Calculated properties

PBE+D3 run on ordered Mg0.5Cd0.5Te (P-4m2, No. 115), -2.4% axial strain along [001] at fixed cross-section finished: computed band gap = 1.45 eV
PET-OMat-S (machine-learned potential) run on Ni4Fe3 (C2/m, No. 12), -1% (100) biaxial strain finished: volume = 11.1 Å³/atom
DFT (r2SCAN) run on GaAgRe2 (P4/mmm, No. 123), under 8 GPa pressure finished: computed band gap = 0.00 eV
DFT-PBEsol run on Al2Ga (I4/mmm, No. 139) finished: lattice constant a = 2.887 Å, lattice constant c = 11.85 Å, density = 4.158 g/cm³, mean distance to the nearest neighbour = 2.834 Å, shortest distance from Ga to its first shell of neighbours = 2.848 Å, longest distance from Ga to its first shell of neighbours = 2.887 Å
PBE+U run on LiFeO2 (Fd-3m) finished: volume = 9.4 Å³/atom
DFT (r2SCAN) run on gallium antimonide (R-3m, No. 166), under 2 GPa pressure finished: lattice constant a = 3.295 Å, lattice constant c = 14.62 Å, density = 6.941 g/cm³, mean distance to the nearest neighbour = 3.091 Å, shortest distance from Ga to another atom = 3.091 Å; vs experimental value: GaSb (F-43m) at ambient pressure: density 5.6 g/cm³
DFT-PBEsol run on K4Ag2AsBi (Amm2, No. 38), -1.5% (001) biaxial strain (remark: doubtful) finished: mean electronic relative permittivity = 7.971, long-wavelength refractive index (mean over directions) = 2.823
DFT-PBEsol run on AgIn5Te8 (C2), at 3 GPa finished: lattice constant a = 8.535 Å, lattice constant b = 12.02 Å, lattice constant c = 8.553 Å, density = 6.444 g/cm³, mean distance to the nearest neighbour = 2.740 Å, shortest distance from In to its first shell of neighbours = 2.734 Å